DFT results

1. CuHg2InSe4 [I-42m]: DFT (r2SCAN) ΔHf -0.4 eV/atom
2. MgHgSeS [R3m], O on Se's site: the study of a defect (r2SCAN+rVV10, against HSE06's band edges) mid-gap defect formation energy in the most favourable chemical-potential limit 1.84 eV
3. beta-TiCu4: DFT (r2SCAN) G 57 GPa, Young's modulus E 153 GPa
4. InSiS3 [P1]: DFT (r2SCAN) ΔHf -0.7 eV/atom
5. ilmenite lithium metaniobate, (0001)-oriented surface: DFT (r2SCAN) electron affinity χ from a semilocal functional 2.45 eV, ionization potential (semilocal DFT) 6.97 eV; vs experiment: LiNbO3 (R3c): electron affinity = 1.5 eV
6. β-Ga2Se3 [Cc], neutral Se vacancy: r2SCANh vacancy-induced change in total magnetic moment 0.00 μ_B
7. ScMn4Al8 [I4/mmm]: DFT (r2SCAN) G 84 GPa, Young's modulus E 197 GPa
8. alpha-copper(I) gallium oxide: hybrid DFT (HSE06) hole Fermi surface complexity factor (HSE06) 13.1, minimum effective mass of holes over all directions at the HSE06 level 1.63 mₑ, mh* in the heaviest direction (HSE06) 4.32 mₑ, HSE06 minimum direct VB1–VB2 splitting near the VBM 1.18 eV, assured p-type complexity factor at the HSE06 level 13.1, assured hole density-of-states effective mass (HSE06) 10.24 mₑ
9. Sr2BN2I [P2_1/m]: an estimate of Ce³⁺'s light (r2SCAN+U ΔSCF and a learned potential's force constants, scaled to measurement) predicted energy of the 5d–4f luminescence of Ce³⁺ 2.20 eV
10. Ba2ZnTeO6 [Fm-3m]: r2SCAN+rVV10 magnetization M 0.0 μB per atom
11. Cu2ZnSnTe2Se2 [Fmm2]: r2SCAN+rVV10 ρ 5.91 g/cc, energy above the convex hull of competing phases 46 meV atom⁻¹, atomization energy per atom 3.31 eV/atom
12. Ac5SiSe4 [I4/m]: r2SCAN+rVV10 magnetization M 0.0 μB per atom
13. NdPd2Si [Pnma], (2 0 1)-oriented surface: DFT (r2SCAN) WF 3.7 eV
14. Ba2PtCu [R3m]: r2SCAN+rVV10 ΔHf -0.5 eV/atom
15. MnAl3 [P-6m2]: DFT (r2SCAN) max. atomic moment 2.52 μ_B, magnetization 0.07 T, absolute spin polarisation at the Fermi level 14 %, energy change from FM to the most stable non-FM ordering -41 meV per magnetic atom
16. Ca8CrMo15O32 [C2/m]: r2SCAN+U magnetization M 0.0 μB per atom
17. Ba3Ga2O6 [Ccce]: DFT (r2SCAN) average volume per atom 16 A^3/atom
18. Ag2MgGeS4 [I-4]: r2SCAN+rVV10 ρ 4.15 g/cc, energy above the convex hull of competing phases 18 meV atom⁻¹, atomization energy per atom 3.70 eV/atom
19. Sc2Co3Ge5 [Cmc2_1]: DFT (PBEsol) average volume per atom 14 A^3/atom
20. Cu2CoB2O6 [P2_1/c]: r2SCAN+U max. atomic moment 2.63 μ_B, magnetization 0.00 T, energy change from FM to the most stable non-FM ordering -9 meV per magnetic atom
21. TlNiS [P2_1/c]: DFT (LDA) ΔHf -0.3 eV/atom
22. NiPd2Te2 [Ibam], interstitial H (H_i): DFT (r2SCAN) interstitial hydrogen binding energy -0.59 eV, effective volume of one added hydrogen atom 6.0 Å3, M_tot(host cell + one H atom) − M_tot(host cell) 0.00 μ_B
23. BaZnO2 [P3121], (01-12) surface: r2SCAN+rVV10 (remark: about 1.1 eV less on a face of like energy) electron affinity χ from a semilocal functional 2.33 eV, ionization potential (semilocal DFT) 5.15 eV
24. LaRhAs [I4_1md], (1 1 0)-oriented surface: DFT (r2SCAN) WF 3.5 eV